DFT results

LaTcN2 (P4/mmm); r2SCAN+rVV10; ΔEf -1.11 eV atom⁻¹
Ti-Mo-Sn compound Ti2MoSn (Fm-3m); r²SCAN; ΔEf -0.28 eV atom⁻¹
CdCs2P2O7 (C2/c); r²SCAN; ΔEf -2.30 eV atom⁻¹
Li-Cd-Pb-Bi compound Li2Cd3PbBi4 (P4/mmm); r²SCAN; ΔEf -0.04 eV atom⁻¹